Calculated properties

- HfZr3S8 (space group P-42m): PBE (remark: without LO-TO splitting) top zone-centre optical mode 374 1/cm
- ordered Sn0.5Ge0.5O2 (space group Cmmm), +1.5% uniaxial strain parallel to [100]: CHGNet 0.3.0 (machine-learned potential) (remark: without LO-TO splitting) top zone-centre optical mode 708 1/cm
- Sn3HfS8 (space group R-3m): MACE-MPA-0 (machine-learned potential) (remark: without LO-TO splitting) top zone-centre optical mode 324 1/cm
- fluorite-type CuAl2: LDA (remark: without LO-TO splitting) top zone-centre optical mode 294 1/cm